Calculated properties

crystal & space group & case & method & remark & result \\
\hline
gamma-GeSe & P6$_{3}$mc & - & r2SCAN+SOC & The undoped crystal's own electrons and holes change the coefficient by 10 μV/K or more up to 10¹⁹ per cm³ at 300 K, up to 10²⁰ at 600 K and up to 10²⁰ at 900 K, and the second set's often at heavier doping and lower temperature too. Those values, of which some even have their sign reversed, hang on the gap, and on giving electrons and holes the same relaxation time. r2SCAN usually makes a gap too narrow. HSE06 gives these bands a gap of 0.21 eV & thermopower S (undoped, c direction, 600 K) 4 μV K⁻¹; thermopower S (undoped, c direction, 900 K) 9 μV K⁻¹ \\
Au$_{3}$SbTe & R3m & 197Au Mössbauer spectrum & r2SCAN+rVV10 & - & quadrupole splitting ΔE$_{Q}$ of Au -4.39 mm/s; principal component of the electric field gradient at the gold site -41.3 ×10²¹ V/m²; η$_{Q}$(Au) 0.00 \\